{"compound": "Y2ScInN4", "space_group": "C2/m", "system": "Sn substituting for In, 1 in 4", "method": "GGA-PBE", "remark": "doubtful: it includes the strain energy of another functional's geometry", "ΔE_sub [eV]": 0.81}
{"compound": "HfZrC", "space_group": "Pmn21", "system": "Ti substituting for Hf, 1 in 8", "method": "r²SCAN", "ΔE_sub [eV]": 0.19}
{"compound": "Ta3Nb5N8", "space_group": "Pm", "system": "substitutional vanadium on the Nb site (site 1 of 5), 1 out of 10", "method": "PET-OMat-S (machine-learned potential)", "ΔE_sub [eV]": 0.15}
{"compound": "MgLaGa", "space_group": "P31m", "system": "substitutional Sn on the Mg site (SnMg), 1 out of 9", "method": "GGA-PBE", "remark": "doubtful: it includes the strain energy of another functional's geometry", "ΔE_sub [eV]": -0.20}
{"compound": "W3MoTe8", "space_group": "Pm", "system": "Sb substituting for Te (site 8 of 8), 1 in 16", "method": "PBE+D3(BJ)", "ΔE_sub [eV]": 0.53}
{"compound": "TiSiC2", "space_group": "P3m1", "system": "substitutional Al on the Si site (AlSi) (site 1 of 2), 1 out of 8", "method": "PET-OMat-S+D3(BJ) (machine-learned potential)", "ΔE_sub [eV]": 1.25}
{"compound": "Be2YTaSi2", "space_group": "P-3m1", "system": "substitutional La on the Y site (LaY), 1 out of 4", "method": "GGA-PBEsol", "ΔE_sub [eV]": 0.66}
{"compound": "B1 sodium fluoride", "system": "substitutional Ag on the Na site (AgNa), 1 out of 16", "method": "PBEsol+D3(BJ)", "ΔE_sub [eV]": 4.15}
{"compound": "Ga3Al4P7", "space_group": "R3m", "system": "substitutional Cd on the Ga site (CdGa) (site 3 of 3), 1 out of 9", "method": "SevenNet-l3i5 (machine-learned potential)", "ΔE_sub [eV]": 1.00}
{"compound": "rock-salt YSb", "space_group": "Fm-3m", "system": "La substituting for Y, 1 in 16", "method": "GGA-PBE", "ΔE_sub [eV]": -0.10}
{"compound": "GeSi4C", "space_group": "P3m1", "system": "substitutional Bi on the Ge site (BiGe), -2% biaxial strain in the (0001) plane (indexed on the ordered cell), 1 in 4", "method": "PET-OMat-S (machine-learned potential)", "ΔE_sub [eV]": 2.24}
{"compound": "YSc3O6", "space_group": "R3", "system": "substitutional Ti on the Sc site (TiSc) (site 1 of 3), 1 out of 12", "method": "PET-OMat-S (machine-learned potential)", "ΔE_sub [eV]": 1.26}
{"compound": "Ge2Si3", "space_group": "C2/m", "system": "substitutional Mg on the Si site (MgSi) (site 2 of 3), 1 out of 18", "method": "MACE-MPA-0 (machine-learned potential)", "ΔE_sub [eV]": 1.15}
{"compound": "FeIn2S4 (iron diindium tetrasulfide)", "space_group": "I41/amd", "system": "substitutional Au on the Fe site (AuFe), 1 out of 4", "method": "PET-OMat-S (machine-learned potential)", "ΔE_sub [eV]": 0.49}
{"compound": "IrAl2", "space_group": "P4/mmm", "system": "substitutional Sn on the Al site (SnAl), 1 out of 16", "method": "GGA-PBE", "ΔE_sub [eV]": 0.90}
{"compound": "Ge7Sn", "space_group": "P3m1", "system": "Bi substituting for Sn, 1 in 4", "method": "LAK", "remark": "doubtful: it includes the strain energy of another functional's geometry", "ΔE_sub [eV]": 0.90}
{"compound": "Y5Si3", "space_group": "P63/mcm", "system": "substitutional Ge on the Si site (GeSi), 1 out of 12", "method": "GGA-PBEsol", "ΔE_sub [eV]": -0.30}
{"compound": "B2 FeCo", "space_group": "Pm-3m", "system": "substitutional Ni on the Fe site (NiFe), 1 out of 16", "method": "GGA-PBEsol", "ΔE_sub [eV]": 0.15}
{"compound": "Li4SrS2Br2", "space_group": "P4/mmm", "system": "substitutional Ag on the Li site (AgLi), 1 out of 16", "method": "MACE-MPA-0 (machine-learned potential)", "ΔE_sub [eV]": 1.55}
{"compound": "MgAl2", "space_group": "Cmcm", "system": "Ni substituting for Al (next to 6 Al and 6 Mg), 1 in 24", "method": "GGA-PBE", "ΔE_sub [eV]": -0.74}
{"compound": "Sc4Ir7Si6", "space_group": "Im-3m", "system": "substitutional Ge on the Si site (GeSi), 1 out of 12", "method": "GGA-PBEsol", "remark": "doubtful: it includes the strain energy of another functional's geometry", "ΔE_sub [eV]": 0.66}
{"compound": "Sb2SSeI2", "space_group": "P21/m", "system": "substitutional Ti on the Sb site (TiSb) (3-fold site), 1 out of 8", "method": "r²SCAN+rVV10", "remark": "doubtful: it includes the strain energy of another functional's geometry", "ΔE_sub [eV]": -1.91}
{"compound": "RuPt", "space_group": "P4/mmm", "system": "Ag substituting for Ru, under -1.6% of biaxial strain in the (001) plane, 1 in 16", "method": "PET-OMat-S (machine-learned potential)", "ΔE_sub [eV]": 0.32}
{"compound": "Ge5Si5C2", "space_group": "Pm", "system": "substitutional Ga on the Ge site (GaGe) (site 2 of 5), 1 out of 20", "method": "PBEsol+D3(BJ)", "remark": "doubtful: it includes the strain energy of another functional's geometry", "ΔE_sub [eV]": 0.42}
{"compound": "Ga5AlAs6", "space_group": "R3", "system": "substitutional S on the As site (SAs) (site 3 of 4), 1 out of 12", "method": "PBEsol+D3", "remark": "doubtful: it includes the strain energy of another functional's geometry", "ΔE_sub [eV]": 0.04}
{"compound": "AlSb", "space_group": "F-43m", "system": "P substituting for Sb, 1 in 16", "method": "r²SCAN", "ΔE_sub [eV]": -0.60}
{"compound": "TaMoCo6", "space_group": "P4/mmm", "system": "substitutional W on the Ta site (WTa), 1 out of 4", "method": "GGA-PBEsol", "ΔE_sub [eV]": 0.73}
{"compound": "WSSe", "system": "substitutional Cl on the S site (ClS) in a sheet, 1 out of 12", "method": "PET-OMat-S (machine-learned potential)", "ΔE_sub [eV]": 0.71}
{"compound": "WMoSe3Te", "space_group": "P3m1", "system": "substitutional Ta on the W site (TaW), 1 out of 4", "method": "GGA-PBEsol", "remark": "doubtful: it includes the strain energy of another functional's geometry", "ΔE_sub [eV]": -0.49}
{"compound": "LaBiAl2O6", "space_group": "R32", "system": "Zr substituting for Bi, 1 in 4", "method": "GGA-PBEsol", "ΔE_sub [eV]": -3.19}
{"compound": "VRuN", "space_group": "I-4m2", "system": "substitutional Se on the N site (Se_{N}) (next to 2 Ru and 4 V), 1 out of 10", "method": "r²SCAN", "ΔE_sub [eV]": 2.84}
{"compound": "ZrPtGe", "space_group": "F-43m", "system": "Ti substituting for Zr, 1 in 8", "method": "GGA-PBEsol", "ΔE_sub [eV]": 0.54}